Calculated properties

PET-OMat-S (machine-learned potential) run on NbVN2 [P-6, hexagonal] finished: volume = 10 Å^3/atom
PET-OMAD-S (machine-learned potential) run on InAlNSb [R3m, rhombohedral] finished: volume = 21 Å^3/atom
PET-MAD-S 1.6 (machine-learned potential) run on In3AlP2Sb2 [Amm2, orthorhombic] finished: volume = 29 Å^3/atom
EAM (force field) run on Fe2PtPd3Ni2 [Amm2], +1.2% uniaxial strain along [010] finished: volume = 13 Å^3/atom